DFT results

We ran transition-state theory on ωB97M-V//r2SCAN+rVV10 on the reaction Ru(tmm)(CO)3 → Ru(tmm)(CO)2* + CO (Ru(tmm)(CO)3 = tricarbonyl(trimethylenemethane)ruthenium) at a full inhibitor layer of CF3COOH (bound by CF3COOH + NH2* → C2O2F3* + NH3; 3.4 per nm²), less one molecule per cell, on amorphous Si3N4 surface with 4.3 NH2 nm⁻² and 4.3 NH nm⁻² (at a gas pressure of 10 Pa, in a 1.16 nm² simulation cell) (remark: not checked against measurements; an unconfirmed saddle; its edge-sharing tetrahedra may be unusually reactive; one patch of a glass that a learned potential made; the slab has a lower form; with estimated vibrations) and found that its log10(net TOF / s⁻¹) at 150 °C, without competing reactions is -11.8, its log10(net TOF / s⁻¹) at 250 °C, without competing reactions is -9.6 and its log10(net TOF / s⁻¹) at 350 °C, without competing reactions is -8.0.
When hcp osmium (r²SCAN geometry) is calculated with LAK, the G/A (ballistic) across (0001) is 1.41 ×10¹⁵ S/m², the G/A (ballistic) across (10-10) is 1.07 ×10¹⁵ S/m², the G/A (ballistic) across (11-20) is 1.13 ×10¹⁵ S/m² and the G/A (ballistic) across (10-11) is 1.29 ×10¹⁵ S/m².
We ran ωB97X-D3(BJ) on the homogeneous gas reaction ZrCl4 + SiH2 → Zr(SiH2Cl)Cl3 (bond insertion) and found that its reacting Zr-Cl bond length in reactant 1 is 2.31 Å, its Mayer bond index for the Zr-Cl bond that reacts in the first reactant is 1.12 and its q_Hirshfeld(Zr) in the first reactant is 0.63 e.
We ran GGA-PBEsol on Si_As in GaAs (gallium arsenide) (in the q = -1 charge state) and found that its radial distance R of the 4 nearest Ga atoms from Si is 2.38 Å and its Si–Ga bond-stretching force constant (4 nearest Ga neighbours) is 7.6 eV/Å².
We ran HSE06 ΔSCF on r2SCAN geometries on amorphous indium gallium zinc oxide with an atomic ratio of In:Ga:Zn = 3:1:2 (no defects, quench #2) (remark: such values missed their lab check; a learned potential made the glass) and found that its change in the average core-level separation Eb(O 1s) − Eb(In 3d) compared with the In2O3 crystal is -0.04 eV, its shift in mean XPS binding energy difference (O 1s − Ga 2p), referenced to crystalline β-phase Ga2O3 is -0.48 eV and its change in the average core-level separation Eb(O 1s) − Eb(Zn 2p) compared with the ZnO crystal is -0.32 eV.
When the recoil ejection of F from the surface of H-passivated Si(100)-2×1 (one H on every dimer atom) after an uptake of 1.7 HF/nm² (single trajectory, F bonded to 1 surface Si atom and 0.13 Å lower than the highest atom, given 7.781 eV of kinetic energy along the outward normal, 1.18 nm² supercell, T = 0 K) is calculated with r2SCAN molecular dynamics, the atomic-sphere-projected spin magnetic moment of the fluorine at 6.26 fs into the trajectory is 0.00 Bohr magnetons, the atomic-sphere-projected spin magnetic moment of the fluorine at 13.45 fs into the trajectory is 0.00 Bohr magnetons, the atomic-sphere-projected spin magnetic moment of the fluorine at 20.51 fs into the trajectory is 0.00 Bohr magnetons, the atomic-sphere-projected spin magnetic moment of the fluorine at 31.01 fs into the trajectory is 0.00 Bohr magnetons, the atomic-sphere-projected spin magnetic moment of the fluorine at 43.01 fs into the trajectory is 0.45 Bohr magnetons and the atomic-sphere-projected spin magnetic moment of the fluorine at 58.01 fs into the trajectory is 0.50 Bohr magnetons.
When gaseous Rh(hfac)⁻ (doublet, anion of: (hexafluoroacetylacetonato)rhodium) is calculated with ωB97X-D3(BJ), the zero-point energy is 1.765 eV.
We ran harmonic transition-state theory on optB88-vdW//rev-vdW-DF2 on the reaction Rh(hfac)(CO)2* + O* → Rh(CF3C(O)CC(CF3)O)(CO)2* + OH* on Rh(111) (hfac: hexafluoroacetylacetonate) (remark: the same calculation in rev-vdW-DF2 missed its lab check on barriers) and found that its log10 of the site-normalized forward rate constant in s⁻¹ at unit coverages, 200 °C is -5.0, its log10 of the site-normalized forward rate constant in s⁻¹ at unit coverages, 300 °C is -1.7, its log10 of the site-normalized forward rate constant in s⁻¹ at unit coverages, 400 °C is 0.6 and its log10 of the reverse reaction rate per site in s⁻¹ at unit coverages and 300 °C is 3.0.
When the Ga(OH)⁺ + O + 2e⁻ channel in electron ionization of gaseous GaO(OH) is calculated with B2GP-PLYP-D3(BJ)//ωB97X-D3(BJ) (remark: not checked against measurements), the 0 K thermochemical limit for the reaction is 12.85 eV.
We ran r2SCAN+rVV10 on the reaction PhNMe2 → C8H10N* + H* (by C-H scission; PhNMe2 = N,N-dimethylaniline) on Ru(0001) (clean surface) (1.01 nm² supercell) and found that its C–H separation at the saddle point for the bond that breaks is 1.44 Å, its lower limit of the transition-state imaginary frequency is 930 cm-1 and its ZPE correction to ETS (reference: separated reactants) is -0.20 eV.
When a free-standing (111) film of 6 cation layers cut from polar orthorhombic (Pca21) Hf0.5Zr0.5O2 (polar axis c, Hf and Zr in alternate planes, bare) is calculated with one-shot HSE06 on r2SCAN+rVV10 orbitals and geometries (remark: not checked against measurements), the energy of the parent bulk crystal relative to the bulk monoclinic (P21/c) phase is 66.1 meV per cation.
We ran HISS on an O vacancy near the interface of amorphous SiO2 on amorphous InGaZnO4 (model 2) (0.4 Å into the amorphous SiO2 from interface 1) (remark: one site in one model; a metastable level in HSE06; includes a wider rearrangement of the stack; the same calculation in HSE06 missed its lab check) and found that its thermodynamic charge-state transition energy (+2/+1) measured from the valence band top of amorphous InGaZnO4 is 2.26 eV and its thermodynamic charge-state transition energy (+1/0) measured from the valence band top of amorphous InGaZnO4 is 1.96 eV.
We ran r2SCAN on r2SCAN+rVV10 geometries on an N atom (bonded to C and N, and to W of the surface) of intact adsorbed 1,2,4-triazole on bare W(110) slab (adsorbate coverage of 0.88 per nm²) and found that its ground-state partial charge on N from Bader analysis is -0.82 e, its QTAIM charge of N in the presence of the core hole, including the hole's charge is -0.85 e and its extra electrons in the adsorbate's Bader volumes with the core hole relative to the ground state (overestimate of charge transfer) is 0.78.
When gaseous InBr (name: indium monobromide) is calculated with ωB97X-D3(BJ), the zero-point energy is 0.015 eV and the harmonic frequency is 236 cm-1.
When a free-standing (100) film of 5 cation layers cut from body-centred tetragonal (P42/mnm) GaN (Miller indices referred to a 5.5 × 5.5 × 3.2 Å cell, clean surface) is calculated with LDA on r2SCAN+rVV10 geometries (remark: not checked against measurements), the surface energy γ (mean of both faces) is 1.33 J/m², the energy relative to bulk wurtzite (P63mc) is 413.9 meV per cation, the energy of the crystal that it was cut from relative to the bulk wurtzite (P63mc) phase is 124.9 meV per cation and the magnitude of the vacuum-level step across the film is 0.00 eV.
We ran transition-state theory on optB88-vdW//r2SCAN+rVV10 on the reaction MoCl5 → MoCl4* + Cl* at a full inhibitor layer of benzaldehyde (bound by benzaldehyde → C7H5O* + ½ H2; 2.0 per nm²), less one molecule per cell, on Mo(110) (clean surface) (at a gas pressure of 10 Pa, in a 1.54 nm² simulation cell) (remark: not checked against measurements; an upper limit; other bonds change too; with estimated vibrations) and found that its log10(net TOF / s⁻¹) at 250 °C, without competing reactions is 4.1, its log10(net TOF / s⁻¹) at 400 °C, without competing reactions is 4.1 and its log10(net TOF / s⁻¹) at 550 °C, without competing reactions is 4.0.
When a Ga vacancy near the interface of Al2O3 on GaN(0001) (0.8 Å into the GaN from interface 1, the Ga face, (0001), of GaN against Al2O3, at a site bonded to 3 N + 1 O, Fermi level at the VBM of GaN, against α-Ga) is calculated with HISS (remark: one site in one model; includes a wider rearrangement of the stack; not converged with the cell's size; a hybrid's energy for a metal is a doubtful reference; not checked against measurements), the defect formation energy in charge state -2 is 11.12 eV and the defect formation energy in charge state -3 is 13.84 eV.
We ran r2SCAN+rVV10//rev-vdW-DF2 on TaCl2* → TaCl* + Cl* on the Al-terminated Al3Ta(110) surface (remark: the same calculation in rev-vdW-DF2 missed its lab check) and found that its activation energy (Ea) relative to the adsorbed reactant state is 0.75 eV.
We ran transition-state theory on r2SCAN+rVV10 on the reaction Si-CH3 + NH3 → Si-NH2 + CH4 of one molecule with one Si-CH3 bond in hydrogenated amorphous silicon carbide (SiC:H) with 42% H (modelled as Si40C44H60) (at one 1.89 Å bond picked as typical, with the attacked Si bonded to 4 C, and the leaving C to 3 H and 1 Si at angles of 104°, 109° and 122° to the bond) (remark: not checked against measurements; the glass is a bond-switching model; may be several orders of magnitude too high; no tunnelling or back reaction) and found that its log10(k/s⁻¹) at 25 °C, with the molecule already next to the bond is -34.2 and its decadic logarithm of the rate in s⁻¹, normalised per bond, with the dissolved molecules in equilibrium with 1 bar of gas at 25 °C is -35.0.
We ran r²SCAN on the C interstitial at the coincidence-lattice interface between NiAl(110) and Ru(0001) (interfacial solute density of one atom per 0.93 nm², 8:15 surface cells in coincidence at 30°, ruthenium layer strained by -0.2% and -2.2%) (remark: this method missed its lab check; an idealized interface, with no sites tried inside the Ru; the conductor would break within itself first) and found that its change in ideal work of separation per segregant atom, Rice-Wang thermodynamic model, segregant on the NiAl fracture surface (negative if embrittling) is 0.24 eV and its change in Griffith work of interfacial separation due to the solute, per unit area, solute on the NiAl free surface after cleavage is 0.04 J/m².
When near-interface trivalent silicon (two Si back bonds, one O back bond), HfO2/SiO2 bilayer on Si(001) (0.6 Å into the Si from interface 1, the upper (001) face of Si against SiO2, total charge +1, reaction: Si-H + H in a bond of the channel → bare Si + H2) is calculated with HSE (remark: one path at one site in one model; this method missed its lab check), the reverse reaction barrier is 0.72 eV.
We ran HSE06 on r2SCAN geometries on an O atom (bonded to 2 In and 2 Zn; 3.25 Å from the defect) at interstitial H (charge -1; as H on metal; nearest metals Ga at 1.6 Å, Zn at 1.7 Å, In at 2.9 Å, Zn at 3.0 Å and Zn at 3.5 Å) in amorphous InGaZnO4 (remark: such values missed their lab check; a learned potential made the glass; usually not the lowest form at this charge; includes a lasting rearrangement of the glass; the sign means little, as η is near 1) and found that its nuclear quadrupole coupling constant C_Q of ¹⁷O is 1.92 MHz.
We ran LAK on V2Al5Ge5 (space group Cmcm) (r2SCAN structure, axes a < c < b) and found that its ρ₀λ product along a (constant mean free path approximation) is 39.0 ×10⁻¹⁶ Ω m², its resistivity–mean free path product for transport along b, constant-λ approximation is 27.6 ×10⁻¹⁶ Ω m², its ρ₀λ product along c (constant mean free path approximation) is 24.9 ×10⁻¹⁶ Ω m² and its resistivity times electron mean free path (same λ for all states, from the directional mean of the conductivity) is 29.4 ×10⁻¹⁶ Ω m².
When the gas-phase dissociative ionization e⁻ + SnCl(NMe2) → Sn(NMe2) + Cl⁺ + 2 e⁻ is calculated with PBE0-D3(BJ)//ωB97X-D3(BJ) (remark: not checked against measurements), the 0 K thermochemical limit for the reaction is 17.08 eV.
We ran r²SCAN on vacant O site in a stack of (010)-oriented monoclinic HfO2 between TiN(001) contacts with 3.7×10¹⁴ more O atoms per cm² (interface #1, 9.6 Å from the electrode's outermost atomic layer, in the monoclinic phase of HfO2, CN = 4 (Hf), 9.4×10¹³/cm²) (remark: one site in one model; includes a wider rearrangement of the stack; not checked against measurements) and found that its formation energy with the electron reservoir at the electrode Fermi level and O2 molecules as the atomic reservoir is 6.64 eV, its scavenging energy of this site's O into the electrode onto an inner N site, the displaced N moving towards or into the interface (negative if favorable) is 7.56 eV, its E_scav(O), this site → pre-existing V_N in the electrode (negative = exothermic) is 2.29 eV and its ΔE for O transfer from this site to the nearest interface (negative = exothermic) is 4.32 eV.
When a C atom (bonded to 3 H and O; one of 4 alike) of gaseous tetramethoxygermane (Ge(OMe)4) (isolated molecule) is calculated with HSE06 ΔSCF on r2SCAN+rVV10 geometries, the vacuum-referenced C 1s core-level binding energy calibrated against one experimental peak is 292.20 eV and the ΔBE(C 1s) vs. gas-phase CH4 (reference C bonded to 4 H) is 1.36 eV.
When gaseous GeH(OH)3 (name: trihydroxygermane) is calculated with ωB97M-V//ωB97X-D3(BJ), the cation relaxation energy (E_relaxed − E_neutral geometry) is -0.86 eV.
When interstitial Co in monoclinic HfO2 (space group P21/c) (charge +2, spin 1/2, about Ci symmetry, nucleus: Hf with 7 O at 2.02 to 2.27 Å, 3.29 Å from the atom with the most spin, mean of 2 alike) is calculated with r2SCAN on HSE06 geometries, the Voronoi spin population of the atom is 0.000 electrons.
We ran optB88-vdW on rev-vdW-DF2 geometries on an ordered monolayer of the thiol C8H18S (R-SH → RS* + H*, R = octyl, H* on a surface anion) on bare wurtzite ZnO(10-10) (1-molecule cell, 2.98 molecules/nm²) (remark: this kind of calculation missed its lab check; such changes were mostly too negative) and found that its vacuum level shift ΔE_vac on coating, excluding band bending is -1.21 eV.
When *AlClI3 → *AlClI2 + *I on the Al/Co-terminated CoAl(110) facet is calculated with harmonic transition-state theory on r2SCAN+rVV10//rev-vdW-DF2 (remark: the same calculation in rev-vdW-DF2 missed its lab check on barriers; the saddle is mainly another motion than the bond's breaking; the slab's lower magnetic state isn't used), the base-10 logarithm of the forward reaction rate constant in s⁻¹ at 200 °C is 11.7, the base-10 logarithm of the forward reaction rate constant in s⁻¹ at 300 °C is 11.8 and the base-10 logarithm of the forward reaction rate constant in s⁻¹ at 400 °C is 11.9.
We ran LAK + Boltzmann transport with a constant mean free path on LaFe4P12 (space group Im-3, No. 204) (r²SCAN geometry) (remark: not checked against measurements) and found that its relative resistivity change in a transverse magnetic field (orbital effect, averaged over three axes, B times mean free path of 100 T nm) is 0.63 %, its relative resistivity change in a transverse magnetic field (orbital effect, averaged over three axes, B times mean free path of 1000 T nm) is 22 %, its orbital LMR at B × MFP = 100 T nm (mean of three axes) is 0.44 % and its orbital LMR at B × MFP = 1000 T nm (mean of three axes) is 12 %.
We ran RPBE//r2SCAN+rVV10 on the reaction NH3(g) + CH3* → NH2* + CH4(g) (exchange with a surface group; the molecule's H atom bonds to the surface group's C atom, and the rest of the molecule stays on the surface) at a surface Al atom next to N on otherwise bare GaN(10-10) (H adsorbed on a neighbouring N atom, 1.32 nm² slab cell) (remark: not checked against measurements) and found that its ΔE‡ (from the adsorbed state) is 1.32 eV, its apparent activation energy (TS relative to the separated reactants) is 0.29 eV and its activation energy of the reverse reaction starting from the adsorbed products is 1.00 eV.